Relaxed structures from a DFT study of one impact of a neutral 5 eV O atom on amorphous SiO2 with 1.4 free OH per nm²; incident along the normal, on a line that passes 0.34 Å from O 0.6 Å below the top and 1.46 Å from Si 1.2 Å below the top

They can include metastable forms, forms that only their symmetry keeps from distorting, and reference structures, such as a clean host or a free molecule. Many lattices were held, and may come from another functional. Learned potentials proposed many of the starting structures, and made any amorphous part.

A slab after an impact (16 H, 117 O and 58 Si atoms), relaxed in r2SCAN with the first 38 atoms held:
191
Lattice="11.8639 12.0409 0 -12.2324 12.0409 0 0 0 24" pbc="T T F"
H -5.553 8.504 2
H 6.495 8.504 2
H 1.397 2.37 2.221
H -0.609 11.547 2.235
H 1.212 14.411 2.221
H -6.341 16.294 2.189
H 5.707 16.294 2.189
H -0.793 23.588 2.235
O 0.269 11.59 2.618
O 0.085 23.631 2.618
O 0.771 2.226 2.933
O 0.587 14.267 2.933
O -4.071 15.686 3.092
O 7.977 15.686 3.092
H -1.415 4.226 3.212
H -1.599 16.267 3.212
Si -5.477 8.685 3.449
Si 6.571 8.685 3.449
Si -5.627 15.999 3.436
Si 6.421 15.999 3.436
O -4.856 10.182 3.744
O 7.192 10.182 3.744
Si -11.461 12.805 3.654
Si 0.587 12.805 3.654
H 2.94 4.14 3.884
H 2.756 16.181 3.884
Si -2.604 3.98 4.027
Si -2.789 16.021 4.027
O -4.499 7.546 4.092
O -6.972 8.57 4.086
O 5.076 8.57 4.086
O -6.291 14.709 4.147
O 5.757 14.709 4.147
O -4.683 19.587 4.092
O -9.996 12.446 4.21
O 2.052 12.446 4.21
O -5.744 17.223 4.481
O 6.304 17.223 4.481
O -3.197 12.16 4.574
O 8.841 12.166 4.602
O -0.436 0.769 4.671
O -0.58 12.841 4.741
O -2.98 5.378 4.822
O -3.175 17.411 4.834
O -2.33 2.645 4.886
O -2.507 14.691 4.893
Si -4.394 6.18 5.009
O -8.164 10.791 5.009
O 3.871 10.832 4.968
Si -4.143 10.909 5.016
Si 7.89 10.914 5.027
Si -4.579 18.233 5.007
Si -2.076 13.169 5.204
Si 9.974 13.171 5.204
Si -7.815 9.25 5.304
Si 4.231 9.3 5.28
Si 2.672 16.329 5.348
Si 2.907 4.306 5.352
Si -8.978 12.122 5.442
Si 3.083 12.162 5.441
O 2.877 5.905 5.488
O 2.487 17.92 5.47
O 2.852 8.481 5.601
Si -6.953 14.615 5.639
Si 5.104 14.663 5.638
O 2.651 20.501 5.598
O -7.853 13.27 5.691
O 4.215 13.303 5.726
O -3.184 9.865 5.844
O 8.859 9.891 5.875
O -5.341 11.467 6.003
O 6.681 11.462 5.998
O -7.919 15.855 5.975
O 4.106 15.891 5.972
O 1.741 3.552 6.233
O 1.513 15.539 6.209
Si 2.707 7.133 6.497
Si 2.416 19.157 6.482
O -4.672 6.352 6.597
O -6.878 9.092 6.634
O 5.155 9.258 6.624
O -4.821 18.539 6.577
O 6.347 14.915 6.658
O -9.814 11.9 6.826
O 2.244 11.931 6.821
O -1.924 13.051 6.797
O 10.278 13.074 6.781
O -5.799 14.793 6.768
O 0.975 19.046 7.244
O 1.285 6.911 7.265
O -2.85 3.262 7.475
Si -3.051 9.607 7.453
Si 9.018 9.697 7.493
O 3.908 7.181 7.611
Si -5.161 11.653 7.611
Si 6.91 11.744 7.589
O 7.823 13.064 7.609
O -3.185 15.274 7.555
O 3.628 19.099 7.588
Si 7.534 14.651 7.705
Si 1.355 3.315 7.814
O -4.335 13.015 7.822
O -0.571 15.125 7.829
Si 1.035 15.378 7.772
Si -1.629 2.229 7.865
O -3.219 8.061 7.889
Si -1.931 14.256 7.876
Si -4.634 14.603 7.855
O -0.25 3.072 7.961
Si -7.199 8.253 7.997
Si 4.88 8.434 7.998
O -1.664 10.196 8.015
O -3.341 20.193 7.956
O -1.811 22.334 8.026
Si -4.419 6.975 8.073
O -4.301 10.388 8.116
O 7.747 10.473 8.143
Si -4.597 19.166 8.053
Si -10.216 12.376 8.337
Si 1.756 12.418 8.3
O -10.117 14.018 8.397
O 1.785 14.058 8.399
O 1.76 4.697 8.622
O -5.807 7.673 8.582
O 6.286 7.881 8.565
O 0.231 11.941 8.606
O 5.705 12.131 8.627
O 1.357 16.778 8.583
O -6.392 11.872 8.657
O -11.749 11.985 8.74
Si 0.858 18.347 8.725
Si 1.19 6.238 8.755
O -7.9 9.259 9.039
O 4.178 9.45 9.034
O -3.982 5.888 9.199
Si -0.74 10.786 9.213
O 9.856 13.508 9.231
O 7.109 15.035 9.2
O -4.279 18.049 9.185
O -2.198 13.5 9.275
Si -0.923 22.886 9.272
O -0.29 6.144 9.425
O -9.219 11.616 9.383
O 2.721 11.712 9.402
O -4.994 15.036 9.367
O -0.603 18.328 9.438
O 1.687 19.434 9.641
O 1.966 7.348 9.696
O 0.253 9.602 9.7
O 0.018 21.676 9.787
Si -8.466 10.35 10.093
Si 3.553 10.497 10.101
O -4.382 11.618 10.347
O 7.627 11.79 10.341
Si -6.012 11.955 10.277
Si 6.023 12.229 10.268
Si -2.952 12.496 10.33
Si 9.096 12.579 10.337
O -1.761 11.345 10.409
O 10.253 11.4 10.438
Si 1.237 8.585 10.508
Si 1.025 20.641 10.536
Si -3.795 5.73 10.824
Si 7.359 14.739 10.779
Si -3.981 18.132 10.787
O -7.163 10.97 10.911
O 4.827 11.257 10.862
Si -4.857 14.502 10.899
Si -0.628 6.356 11.027
O -9.558 9.523 11.02
O 2.501 9.559 10.999
O -6.101 13.421 11.014
O 6.043 13.716 11.007
Si -0.966 18.606 11.027
O -2.575 18.896 11.047
O -2.25 6.178 11.181
O -4.211 4.21 11.339
O -3.493 13.692 11.349
O 8.647 13.842 11.315
O -3.737 16.576 11.4
H 6.176 6.604 11.474
O 0.148 7.763 11.452
O -4.82 6.696 11.628
H -4.663 7.65 11.611
O -5.135 18.908 11.605
O 0.012 19.829 11.551
O -4.994 15.896 11.81
O 0.066 5.258 11.999
O -0.654 17.341 11.99
H -1.36 16.682 12.088
H -0.425 4.442 12.172
